Within r²SCAN on HSE06 geometries, the La_Hf–F_O center in baddeleyite-type HfO₂ (charge -1, spin 1/2, on the O site with 3 Hf at a mean 2.08 Å, about C1 symmetry, nucleus: Hf with 7 O at 2.05 to 2.23 Å, 3.36 Å from the atom with the most spin) (remark: hardly checked against measurements for such a metal; this charge is never the stable one; the orbital term is left out, and may be large; the isotropic part lacks core polarization) is found to have an isotropic component of the ¹⁷⁷Hf hyperfine tensor of 13.5 MHz and a dipolar ¹⁷⁷Hf hyperfine coupling constant T (A∥ = a_iso + 2T) of -0.90 MHz. Within r²SCAN on HSE06 geometries, the Ta_Hf–Si_Hf center in HfZrO₄ (space group Pc) (polar orthorhombic phase, Hf and Zr in alternate (001) planes, charge 0, spin 1/2, about C1 symmetry, nucleus: Hf with 7 O at 2.03 to 2.29 Å, 3.74 Å from the atom with the most spin) (remark: hardly checked against measurements for such a metal; this charge is never the stable one; the isotropic part lacks core polarization) is found to have an isotropic component of the ¹⁷⁷Hf hyperfine tensor of 1.24 MHz and a dipolar ¹⁷⁷Hf hyperfine coupling constant T (A∥ = a_iso + 2T) of 0.41 MHz.